DFT results

| Compound | Symmetry | System | Theory | Remark | Electron affinity [eV] |
|---|---|---|---|---|---|
| BaBiS2F | P4/nmm | (100) face, d_slab = 6.3 Å | PBEsol | - | 4.00 |
| MgSc2SnO6 (magnesium scandium tin oxide) | P-3m1 | (10-10) face, d_slab = 11.6 Å | r2SCAN | - | 3.57 |
| InGaAl3Sb5 (indium gallium aluminum antimonide) | R3m | (11-20) face, d_slab = 8.8 Å | r2SCAN | - | 3.97 |
| MgCdZn2O4 (magnesium cadmium zinc oxide) | I-4m2 | (100) face, d_slab = 4.4 Å | HSE06 | - | 3.28 |
| pyrite-type SiN2 | - | (110) face, d_slab = 9.4 Å | HSE06 | - | 4.41 |
| Sr2NF | - | (001) film, about 13 Å thick, with H for the outermost F | HSE06 | - | 1.08 |
| Sr3BeN2O | P4/mmm | (110) face, d_slab = 10.6 Å | r2SCAN | - | 1.60 |
| LiBaP | P63/mmc | (11-20) surface, 4.5 Å film | HSE06 | - | 1.45 |
| CaSb2F12 | - | neutral F vacancy (site 5 of 6) in a sheet, 30-atom cell | HISS | doubtful | 6.34 |
| RbLiWO4 (rubidium lithium tungsten oxide) | I-4 | (100) face, d_slab = 8.6 Å | PBEsol | - | 2.62 |
| LiC2HO2 | P-1 | (010) face, d_slab = 9.4 Å | HSE06@PBE | - | 2.75 |
| tristrontium dibismuthide (Sr3Bi2) | R-3c | (0001) face, d_slab = 10.8 Å | PBEsol | - | 2.01 |
| Pb2CdTe3 | Immm | (001) surface, 6.6 Å film | HSE06 | - | 4.13 |
| ZnAl4As4Se | R3m | (11-20) face, d_slab = 6.0 Å | r2SCAN | - | 4.82 |
| monoclinic sodium hexafluoroscandate | - | (001) face, d_slab = 16.2 Å | r2SCAN | - | 0.65 |
| PbSn2Se2Te | P3m1 | (11-20) face, d_slab = 4.3 Å | MS-B86bl | - | 3.36 |
| ordered WS1.4Se0.6 | - | point defect Te_{S} (site 3 of 7) in a sheet, substitution level 1/14 | LDA | doubtful | 3.87 |
| hexalithium uranate (Li6UO6) | R-3m | (10-11) face, d_slab = 15.5 Å | HISS+SOC | - | 1.33 |
| Ga2SSeTe | Cm | (010) face, d_slab = 7.8 Å | HISS | - | 3.56 |
| NaCaClBr2 | Cmcm | (100) face, d_slab = 8.2 Å | HSEsol | - | 2.33 |
| CrPS3Te | - | 2D form | PBEsol | - | 5.32 |
| HgPbO3 | R-3 | (11-20) surface, 11.6 Å film | r2SCAN | - | 6.43 |
| SnSi8C | Cm | (010) face, d_slab = 3.7 Å | r2SCAN | - | 4.41 |
| TbAgTe2 (terbium silver telluride) | P-421m | (100) face, d_slab = 13.9 Å | HSE06 | not the ground state | 4.46 |